First-principles data

| formula | system | functional | remark | result |
|---|---|---|---|---|
| gas-phase insertion reaction of SiF2 with RhCl(CO)2 giving Rh(SiClF2)(CO)2 | - | transition-state theory with Eckart tunneling on PW6B95-D3(BJ)//ωB97X-D3(BJ) | the same calculation in ωB97M-V missed its lab check on rates; in ωB97M-V at 300 °C it's limited by collisions, so only an upper bound; overstated, as the saddle lies below the reactants; may be far slower at low pressure | log10 of the rate constant in cm³ molecule⁻¹ s⁻¹ (100 °C, high-pressure limit) -9.5; log10 of the rate constant in cm³ molecule⁻¹ s⁻¹ (200 °C, high-pressure limit) -9.5; log10 of the rate constant in cm³ molecule⁻¹ s⁻¹ (300 °C, high-pressure limit) -9.4; log10 of the rate constant in cm³ molecule⁻¹ s⁻¹ (400 °C, high-pressure limit) -9.4 |
| the gas-phase abstraction Ir(MeCp)(chd) + H → Ir(cyclo[CH2CHCHCHCHCH])(MeCp) + H2 | chd: 1,3-cyclohexadiene | transition-state theory with Eckart tunneling on r2SCAN-D4//ωB97X-D3(BJ) | not checked against measurements | log10 of the rate constant in cm³ molecule⁻¹ s⁻¹ (100 °C, high-pressure limit) -9.6; log10 of the rate constant in cm³ molecule⁻¹ s⁻¹ (200 °C, high-pressure limit) -9.8; log10 of the rate constant in cm³ molecule⁻¹ s⁻¹ (300 °C, high-pressure limit) -9.9; log10 of the rate constant in cm³ molecule⁻¹ s⁻¹ (400 °C, high-pressure limit) -10.0 |
| reaction of MoO2Cl2 with SiH2Cl2 to form MoO2(SiHCl2)Cl and HCl in the gas phase | - | transition-state theory with Eckart tunneling on CCSD(T)//ωB97X-D3(BJ) | not checked against measurements; its basis overbinds saddles with such heavy atoms, so the barrier is probably too low | log10 of the rate constant in cm³ molecule⁻¹ s⁻¹ (100 °C, high-pressure limit) -37.9; log10 of the rate constant in cm³ molecule⁻¹ s⁻¹ (200 °C, high-pressure limit) -32.9; log10 of the rate constant in cm³ molecule⁻¹ s⁻¹ (300 °C, high-pressure limit) -29.7; log10 of the rate constant in cm³ molecule⁻¹ s⁻¹ (400 °C, high-pressure limit) -27.4 |
| gas-phase insertion reaction of SiH2 with SiCl4 giving SiH2ClSiCl3 | - | transition-state theory with Eckart tunneling on PBE0-D3(BJ)//ωB97X-D3(BJ) | the same calculation in ωB97M-V missed its lab check on rates; overstated, as the saddle lies below the reactants; may be far slower at low pressure | log10 of the rate constant in cm³ molecule⁻¹ s⁻¹ (100 °C, high-pressure limit) -10.3; log10 of the rate constant in cm³ molecule⁻¹ s⁻¹ (200 °C, high-pressure limit) -10.9; log10 of the rate constant in cm³ molecule⁻¹ s⁻¹ (300 °C, high-pressure limit) -11.3; log10 of the rate constant in cm³ molecule⁻¹ s⁻¹ (400 °C, high-pressure limit) -11.5 |
| gas-phase ligand exchange Pt(MeCp)(CH3)3 + AlH3 → PtH(MeCp)(CH3)2 + AlH2(CH3) | - | transition-state theory with Eckart tunneling on ωB97M-V//ωB97X-D3(BJ) | not checked against measurements | log10 of the rate constant in cm³ molecule⁻¹ s⁻¹ (100 °C, high-pressure limit) -20.0; log10 of the rate constant in cm³ molecule⁻¹ s⁻¹ (200 °C, high-pressure limit) -18.9; log10 of the rate constant in cm³ molecule⁻¹ s⁻¹ (300 °C, high-pressure limit) -18.1; log10 of the rate constant in cm³ molecule⁻¹ s⁻¹ (400 °C, high-pressure limit) -17.5 |
| metathesis reaction Ta(CH3)3Cl2 + SiH2Cl2 → Ta(CH3)2Cl3 + SiH2ClCH3 in the gas phase | - | transition-state theory with Eckart tunneling on PW6B95-D3(BJ)//ωB97X-D3(BJ) | not checked against measurements | log10 of the rate constant in cm³ molecule⁻¹ s⁻¹ (100 °C, high-pressure limit) -33.8; log10 of the rate constant in cm³ molecule⁻¹ s⁻¹ (200 °C, high-pressure limit) -29.9; log10 of the rate constant in cm³ molecule⁻¹ s⁻¹ (300 °C, high-pressure limit) -27.3; log10 of the rate constant in cm³ molecule⁻¹ s⁻¹ (400 °C, high-pressure limit) -25.5 |
| gas-phase protolysis MoH2Cp2 + HCOOH → MoH2(HCOO)Cp + CpH | - | transition-state theory with Eckart tunneling on r2SCAN-D4//ωB97X-D3(BJ) | the same calculation in ωB97M-V missed its lab check on rates; needs a change of spin, so may be far slower | log10 of the rate constant in cm³ molecule⁻¹ s⁻¹ (100 °C, singlet path, high-pressure limit) -31.7; log10 of the rate constant in cm³ molecule⁻¹ s⁻¹ (200 °C, singlet path, high-pressure limit) -28.0; log10 of the rate constant in cm³ molecule⁻¹ s⁻¹ (300 °C, singlet path, high-pressure limit) -25.6; log10 of the rate constant in cm³ molecule⁻¹ s⁻¹ (400 °C, singlet path, high-pressure limit) -23.9 |
| formation of SiH(CH3)2 and H2O from SiH2(CH3)2 and OH via gas-phase abstraction | - | transition-state theory with Eckart tunneling on ωB97M-V//ωB97X-D3(BJ) | overstated, as the saddle lies below the reactants | log10 of the rate constant in cm³ molecule⁻¹ s⁻¹ (100 °C, high-pressure limit) -10.7; log10 of the rate constant in cm³ molecule⁻¹ s⁻¹ (200 °C, high-pressure limit) -10.8; log10 of the rate constant in cm³ molecule⁻¹ s⁻¹ (300 °C, high-pressure limit) -10.9; log10 of the rate constant in cm³ molecule⁻¹ s⁻¹ (400 °C, high-pressure limit) -10.9 |
| metathesis reaction TiF4 + SiH2Cl2 → TiHF3 + SiHCl2F in the gas phase | - | transition-state theory with Eckart tunneling on ωB97M-V//ωB97X-D3(BJ) | not checked against measurements | log10 of the rate constant in cm³ molecule⁻¹ s⁻¹ (100 °C, high-pressure limit) -27.9; log10 of the rate constant in cm³ molecule⁻¹ s⁻¹ (200 °C, high-pressure limit) -25.1; log10 of the rate constant in cm³ molecule⁻¹ s⁻¹ (300 °C, high-pressure limit) -23.2; log10 of the rate constant in cm³ molecule⁻¹ s⁻¹ (400 °C, high-pressure limit) -21.9 |
| gas-phase reaction Si(CH3)3(OCH3) + Si(OH)(OSiH3)3 → Si(CH3)3(OSi(OSiH3)3) + CH3OH | second reactant: a molecular model of a lone silanol; surface modeled: silica | transition-state theory with Eckart tunneling on PW6B95-D3(BJ)//ωB97X-D3(BJ) | not checked against measurements | log10 of the rate constant in cm³ molecule⁻¹ s⁻¹ (100 °C, high-pressure limit) -30.3; log10 of the rate constant in cm³ molecule⁻¹ s⁻¹ (200 °C, high-pressure limit) -27.6; log10 of the rate constant in cm³ molecule⁻¹ s⁻¹ (300 °C, high-pressure limit) -25.8; log10 of the rate constant in cm³ molecule⁻¹ s⁻¹ (400 °C, high-pressure limit) -24.6 |
| metathesis reaction Ir(CH2CHCH2)(CO)3 + AlH3 → IrH(CO)3 + AlH2(CH2CHCH2) in the gas phase | - | transition-state theory with Eckart tunneling on PW6B95-D3(BJ)//ωB97X-D3(BJ) | not checked against measurements | log10 of the rate constant in cm³ molecule⁻¹ s⁻¹ (100 °C, high-pressure limit) -13.0; log10 of the rate constant in cm³ molecule⁻¹ s⁻¹ (200 °C, high-pressure limit) -13.0; log10 of the rate constant in cm³ molecule⁻¹ s⁻¹ (300 °C, high-pressure limit) -12.9; log10 of the rate constant in cm³ molecule⁻¹ s⁻¹ (400 °C, high-pressure limit) -12.9 |
| gas-phase ligand exchange Pt(MeCp)(CH3)3 + AlH3 → PtH(CH3)3 + AlH2(MeCp) | - | transition-state theory with Eckart tunneling on r2SCAN-D4//ωB97X-D3(BJ) | not checked against measurements; the pair may be trapped as a complex | log10 of the rate constant in cm³ molecule⁻¹ s⁻¹ (100 °C, high-pressure limit) -16.8; log10 of the rate constant in cm³ molecule⁻¹ s⁻¹ (200 °C, high-pressure limit) -14.7; log10 of the rate constant in cm³ molecule⁻¹ s⁻¹ (300 °C, high-pressure limit) -14.0; log10 of the rate constant in cm³ molecule⁻¹ s⁻¹ (400 °C, high-pressure limit) -13.9 |
| metathesis reaction WOCl4 + SiH(CH3)3 → WH(O)Cl3 + SiCl(CH3)3 in the gas phase | - | transition-state theory with Eckart tunneling on r2SCAN-D4//ωB97X-D3(BJ) | not checked against measurements | log10 of the rate constant in cm³ molecule⁻¹ s⁻¹ (100 °C, high-pressure limit) -23.0; log10 of the rate constant in cm³ molecule⁻¹ s⁻¹ (200 °C, high-pressure limit) -21.3; log10 of the rate constant in cm³ molecule⁻¹ s⁻¹ (300 °C, high-pressure limit) -20.2; log10 of the rate constant in cm³ molecule⁻¹ s⁻¹ (400 °C, high-pressure limit) -19.4 |
| gas-phase reaction WF6 + cyclo[CH2SiH2CH2SiH2] → W(CH2SiH2CH2SiH2F)F5 | second reactant: a molecular model of a carbosilane ring of two Si; surface modeled: a low-k organosilicate | transition-state theory with Eckart tunneling on PW6B95-D3(BJ)//ωB97X-D3(BJ) | not checked against measurements | log10 of the rate constant in cm³ molecule⁻¹ s⁻¹ (100 °C, high-pressure limit) -34.3; log10 of the rate constant in cm³ molecule⁻¹ s⁻¹ (200 °C, high-pressure limit) -30.2; log10 of the rate constant in cm³ molecule⁻¹ s⁻¹ (300 °C, high-pressure limit) -27.5; log10 of the rate constant in cm³ molecule⁻¹ s⁻¹ (400 °C, high-pressure limit) -25.6 |
| gas-phase reaction MoCl5 + cyclo[OSiH2OSiH2] → Mo(OSiH2OSiH2Cl)Cl4 | second reactant: a molecular model of a siloxane ring of two Si; surface modeled: silica | transition-state theory with Eckart tunneling on ωB97M-V//ωB97X-D3(BJ) | not checked against measurements; overstated, as the saddle lies below the reactants | log10 of the rate constant in cm³ molecule⁻¹ s⁻¹ (100 °C, high-pressure limit) -10.0; log10 of the rate constant in cm³ molecule⁻¹ s⁻¹ (200 °C, high-pressure limit) -10.9; log10 of the rate constant in cm³ molecule⁻¹ s⁻¹ (300 °C, high-pressure limit) -11.6; log10 of the rate constant in cm³ molecule⁻¹ s⁻¹ (400 °C, high-pressure limit) -12.0 |
| gas-phase oxidative addition Pt(acac)2 + NH3 → PtH(acac)2(NH2) | acac: acetylacetonate | transition-state theory with Eckart tunneling on PBE0-D3(BJ)//ωB97X-D3(BJ) | the same calculation in ωB97M-V missed its lab check on rates; may be far slower at low pressure | log10 of the rate constant in cm³ molecule⁻¹ s⁻¹ (100 °C, high-pressure limit) -35.6; log10 of the rate constant in cm³ molecule⁻¹ s⁻¹ (200 °C, high-pressure limit) -30.8; log10 of the rate constant in cm³ molecule⁻¹ s⁻¹ (300 °C, high-pressure limit) -27.6; log10 of the rate constant in cm³ molecule⁻¹ s⁻¹ (400 °C, high-pressure limit) -25.3 |